Computed values

## VMo2C2 (space group Pnma, No. 62)
r2SCAN results
G-modulus: 156 GPa
elastic modulus (E): 395 GPa

## ordered W0.5Mo0.5Pt (space group Pmm2, No. 25), spin-paired calculation
r2SCAN results
bulk modulus K: 310 GPa

## La2Pt3Pb2Bi2 (space group I-4m2, No. 119)
r2SCAN+rVV10 results
volume per atom: 26.9 Å^3/atom

## Hf2CBr2 (space group R-3m, No. 166)
r2SCAN+rVV10 results
magnetization M: 0.00 μB/atom